1. a-In-Ga-O (cation ratio In:Ga = 1:5), Ga atom (bonded to 5 O at 1.86 to 2.02 Å) (the highest in coupling of 3 such), defect-free, melt-quenched sample 7: r2SCAN (remark: such values missed their lab check; a learned potential made the glass) nuclear quadrupole coupling constant C_Q of ⁷¹Ga 13.5 MHz, asymmetry parameter η of the electric field gradient tensor 0.39
2. Ga$_2$O$_3$ with an amorphous structure, Ga atom (bonded to 5 O; 3.91 Å from the defect) (the higher in coupling of 2 such) at an O vacancy holding one H (charge +1; as H on metal; the missing O was bonded to 3 Ga; nearest metals Ga at 1.7 Å, Ga at 1.9 Å, Ga at 2.8 Å, Ga at 2.9 Å and Ga at 3.2 Å): r2SCAN (remark: such values missed their lab check; a learned potential made the glass) nuclear quadrupole coupling constant C_Q of ⁷¹Ga -19.2 MHz, asymmetry parameter η of the electric field gradient tensor 0.76